First-principles data

Ta<sub>2</sub>Nb<sub>2</sub>MoSe<sub>10</sub> (R3m), neutral selenium vacancy defect (site 8 of 10), 45-atom cell; vdW-DF; electronic DOS in a window of about ±0.4 eV centered on the Fermi energy 0.571 states/eV per atom
BiSb2GaTe6 (Cm), neutral Te vacancy (site 5 of 6), 30-atom cell; rVV10 (remark: doubtful: the average over energy may be far from the value at the Fermi level itself, and can even change the other way); electronic DOS in a window of about ±0.4 eV centered on the Fermi energy 0.322 states/eV per atom
MgMnNi₂N (P4/mmm); r²SCAN; electronic DOS in a window of about ±0.4 eV centered on the Fermi energy 0.569 states/eV per atom; electron spin polarization in an energy window around E<sub>F</sub> -17.76 %; Voigt–Reuss–Hill shear modulus 73.31 GPa; isotropic Young's modulus in the Voigt–Reuss–Hill (VRH) scheme 189.9 GPa; C<sub>11</sub> 264.1 GPa; C<sub>12</sub> 104.9 GPa
Ta<sub>2</sub>Sn<sub>3</sub>Se<sub>10</sub> (P-1); HSE12; electronic DOS in a window of about ±0.4 eV centered on the Fermi energy 0.151 states/eV per atom